{"compound": "aluminum nitride", "system": "O_N-Ti_Al complex, charge +1, spin 1/2, about Cs symmetry, nucleus: Ti with 3 N at 1.94 to 2.07 Å and 1 O at 2.10 Å, part of the defect and with the most spin", "method": "hybrid DFT (HSE06)", "atomic spin population (Voronoi partitioning) [electrons]": 0.888, "integrated s spin density inside the atomic PAW sphere [electrons]": 0.007, "p contribution to the site's PAW-sphere spin magnetisation [electrons]": 0.006, "Nd↑ − Nd↓ in the atom's PAW sphere [electrons]": 0.837}
{"compound": "silicon", "system": "Zn_Si-Cr_i complex, charge -1, spin 5/2, about C3v symmetry, nucleus: Cr with 1 Zn at 2.48 Å and 9 Si at 2.51 to 2.78 Å, part of the defect and with the most spin", "method": "r2SCAN on HSE06 geometries", "atomic spin population (Voronoi partitioning) [electrons]": 3.648}
{"compound": "monoclinic hafnium oxide", "system": "S_O-Cu_i complex, charge 0, spin 1/2, on the O site with 3 Hf at a mean 2.08 Å, about C1 symmetry, nucleus: Cu with 2 O at 1.98 to 2.31 Å, 1 S at 2.20 Å and 4 Hf at 2.65 to 2.84 Å, part of the defect and with the most spin", "method": "DD-PBE0 on HSE06 geometries", "remark": "this charge is never the stable one", "atomic spin population (Voronoi partitioning) [electrons]": 0.275}
{"compound": "zinc-blende SiGe", "space_group": "F-43m", "system": "Ga on Si's site next to Ga on Si's site, an ordered alloy, charge -1, spin 1/2, about C2v symmetry, nucleus: Si with 4 Ge at 2.40 Å, 9.92 Å from the atom with the most spin, mean of 2 alike", "method": "PBEsol on HSE06 geometries", "remark": "the cell is far too small for this state", "atomic spin population (Voronoi partitioning) [electrons]": 0.011}
{"compound": "rutile SnO2", "space_group": "P42/mnm", "system": "S on O's site, charge +1, spin 1/2, about C2v symmetry, nucleus: Sn with 6 O at 2.03 to 2.07 Å, 4.84 Å from the atom with the most spin", "method": "DD-PBE0 on HSE06 geometries", "remark": "this charge is never the stable one", "atomic spin population (Voronoi partitioning) [electrons]": 0.000}
{"compound": "zinc-blende silicon carbide", "system": "B_Si-C_Si complex, 3C polytype, charge 0, spin 1/2, about Cs symmetry, nucleus: C with 1 C at 1.57 Å and 2 Si at 1.91 Å, with the most spin", "method": "r2SCAN on HSE06 geometries", "atomic spin population (Voronoi partitioning) [electrons]": 0.660}
{"compound": "hexagonal lanthanum oxide", "space_group": "P-3m1", "system": "Y_La-H_i complex, charge 0, spin 1/2, about Cs symmetry, nucleus: Y with 7 O at 2.24 to 2.74 Å, part of the defect, 4.8 Å from the atom with the most spin", "method": "DD-PBE0 on HSE06 geometries", "remark": "this charge is never the stable one", "atomic spin population (Voronoi partitioning) [electrons]": 0.002}
{"compound": "monoclinic zirconia", "system": "Ta_Zr-H_i complex, charge +1, spin 1/2, about C1 symmetry, nucleus: Zr with 7 O at 2.05 to 2.28 Å, 3.43 Å from the atom with the most spin", "method": "r2SCAN on HSE06 geometries", "remark": "this charge is never the stable one", "atomic spin population (Voronoi partitioning) [electrons]": 0.008}